DFT results

Ti diffusion along the Σ19 (331)[1-10] symmetric tilt grain boundary in fcc Al by RPBE (remark: the same calculation in r2SCAN missed its lab check) → energy of the segregated solute minus that at its most stable site in bulk Al -0.03 eV